{"compound": "KH2PO2", "space_group": "C2/c", "method": "DFT-r2SCAN", "shear modulus of elasticity [GPa]": 8.6, "E [GPa]": 22.5, "Poisson's ratio": 0.30, "crystal density [g/cm³]": 2.05, "bulk modulus of elasticity [GPa]": 16.4, "universal anisotropic index": 1.1}
{"compound": "TlSe-type thallium indium ditelluride", "method": "r2SCAN+rVV10", "ab-plane hole mass [m_e]": 0.31, "c-axis hole effective mass [m_e]": 1.4}
{"compound": "Ag2Au4In", "space_group": "I4/mmm", "method": "DFT-r2SCAN", "calculated band gap with SOC [eV]": 0.00}
{"compound": "triclinic MoTe₄Br", "space_group": "P-1", "method": "r2SCAN+rVV10", "unsigned quadrupole coupling constant (QCC) of Br [MHz]": 131, "highest-frequency Br NQR line [MHz]": 74.4}
{"compound": "tetragonal TiTa₂Mo intermetallic", "space_group": "P4/mmm", "method": "DFT-r2SCAN", "closest Ta–Mo contact distance [Å]": 2.76, "closest Ti–Ta contact distance [Å]": 2.87}
{"compound": "C34H32N4O8Zn2", "space_group": "P-1", "method": "r2SCAN+rVV10", "rate of change of the band gap with pressure [meV/GPa]": -46.8, "calculated ∂E_g/∂(ln V) [eV]": 0.66, "calculated dE_g^dir/d ln V [eV]": 1.28, "bulk modulus of elasticity [GPa]": 14.1}
{"compound": "tetragonal scandium ruthenium germanide (Sc₂RuGe)", "space_group": "P4/mmm", "method": "DFT-r2SCAN", "volume [Å³/atom]": 17.2}
{"compound": "trigonal FeAlTeO₆", "space_group": "P-31c", "method": "r2SCAN+U", "energy above the convex hull [meV atom⁻¹]": 70, "crystal density [g/cm³]": 5.52, "SOC-corrected formation energy [eV atom⁻¹]": -1.915}